{"compound": "monoclinic NiPtS4", "space_group": "C2/m", "method": "r2SCAN+rVV10", "mean Bader charge (Ni) [e]": 0.74, "mean Bader charge (Pt) [e]": 0.52, "mean Bader charge (S) [e]": -0.32}
{"compound": "rhombohedral Rb4Pu3SbTe8", "space_group": "R-3m", "method": "r2SCAN+rVV10", "magnetisation [T]": 0.29}
{"compound": "hexagonal Nb7Fe6B8", "space_group": "P6/m", "method": "r2SCAN", "log moment slope with log volume": 3.56, "hydrostatic bulk modulus [GPa]": 232}
{"compound": "tetragonal Ni4Pt5Zn", "space_group": "P4/mmm", "method": "r2SCAN", "states at Fermi level with spin-orbit coupling [per eV per atom]": 0.85, "cohesive energy with spin-orbit coupling [eV/atom]": 4.75}
{"compound": "tetragonal Rh4PdAl5", "space_group": "P4/mmm", "method": "r2SCAN", "plasma frequency [eV]": 4.29, "rms Fermi velocity [×10⁵ m/s]": 6.19, "resistivity times mean free path [×10⁻¹⁶ Ω m²]": 18.6, "lowest plasma frequency [eV]": 4.09, "highest plasma frequency [eV]": 4.67, "resistivity times mean free path along best axis [×10⁻¹⁶ Ω m²]": 18.0}
{"compound": "tetragonal MgPd14Bi", "space_group": "P4/mmm", "method": "r2SCAN", "nearest neighbours (Pd–Pd) [Å]": 2.76, "nearest neighbours (Mg–Pd) [Å]": 2.79, "nearest neighbours (Pd–Bi) [Å]": 2.81}
{"compound": "monoclinic AgBr2Cl6", "space_group": "C2/c", "method": "r2SCAN+rVV10", "mean Bader charge (Ag) [e]": 0.83, "mean Bader charge (Br) [e]": 0.23, "mean Bader charge (Cl) [e]": -0.22}
{"compound": "orthorhombic La3InGe2", "space_group": "Immm", "method": "r2SCAN", "absorption of a small sphere in water (400 to 700 nm) [μm²/μm³]": 15, "absorption of a small sphere in water (700 to 1350 nm) [μm²/μm³]": 5.0}
{"compound": "orthorhombic SrCa(CO3)2", "space_group": "Pmc21", "method": "r2SCAN", "electron effective mass [m_e]": 1.10}
{"compound": "LaGe5", "space_group": "Immm", "method": "r2SCAN", "elastic constant (C44) [GPa]": 35.4, "elastic constant (C55) [GPa]": 43.1, "elastic constant (C66) [GPa]": 43.2}
{"compound": "NiPdAs", "space_group": "Pnma", "method": "r2SCAN", "quadrupole coupling size (As) [MHz]": 51.2, "highest NQR line (As) [MHz]": 28.2}
{"compound": "monoclinic La4IrPTe2", "space_group": "P2/m", "method": "r2SCAN+rVV10", "states at the Fermi level per eV per atom of its element (La 5d)": 1.07, "states at the Fermi level per eV per atom of its element (La 4f)": 0.092, "states at the Fermi level per eV per atom of its element (Ir 5d)": 0.19, "states at the Fermi level per eV per atom of its element (P 3p)": 0.12, "states at the Fermi level per eV per atom of its element (Te 5s)": 0.010, "states at the Fermi level per eV per atom of its element (Te 5p)": 0.089}